Within BEEF-vdW, NaBaSb (P-62m) is found to have a computed band gap of 0.93 eV. Within r2SCAN+D3, Zr2Pt2GaSb (Pmn21) is found to have a magnetic moment of 0.00 μB per atom. Cs2KZn3As3 (P6_3/mcm) was studied in r2SCAN+rVV10, where its magnetic moment equals 0.00 μB per atom. NaAg(CO3)2 (I4/m) was studied in r²SCAN, where its density equals 3.15 g/cm³ and its cohesive energy equals 4.78 eV/atom.